{"compound": "Cs₂Rb₂HFBr₂", "space_group": "#10", "method": "PBEsol", "remark": "doubtful: the cell and its end members may not have kept one structure", "energy of mixing from Rb4HFBr2 and Cs4HFBr2 in the P2/m structure [meV/atom]": 11.81}